Calculated properties

[r2SCAN meta-GGA] LaFe2GeP [I4mm]: ρ × λ (worst axis) = 46.4 ×10⁻¹⁶ Ω m²
[r²SCAN+rVV10] Ba5Ag2N2 [C2/m]: ρ × λ (worst axis) = 104 ×10⁻¹⁶ Ω m²
[r2SCAN meta-GGA] Ca3Pd2Zn2 [Pbcm, #57]: ρ × λ (worst axis) = 31.6 ×10⁻¹⁶ Ω m²
[r2SCAN meta-GGA] La2Pd3AuSn2 [P3m1]: ρ × λ (worst axis) = 26.3 ×10⁻¹⁶ Ω m²